When Pr$_2$Mn$_4$Si$_3$Ge (space group Amm2, No. 38) is calculated with PBEsol (remark: doubtful: the reference from which the result counts may be unsound), the formation energy referenced to the I4/mmm phases of PrMn$_2$Si$_2$ and PrMn$_2$Ge$_2$ is -4.655 meV per atom.